r2SCAN+rVV10 gives the reaction [C4H9S]* + TiI4 → I* + [C4H9S]TiI3 at a full inhibitor layer of butanethiol (bound by BuSH → C4H9S* + ½ H2; 5.7 per nm²) on clean Ru(0001) surface (1.57 nm² cell) (remark: an inhibitor lifts off the surface, over an unknown barrier; includes a rearrangement of the surface) a Bader charge on the reacting Ru atom in the transition state of 0.12 e, a Bader charge on the reacting S atom in the transition state of -0.54 e, a Bader charge on the reacting Ti atom in the transition state of 1.58 e and a Bader charge on the reacting I atom in the transition state of -0.29 e.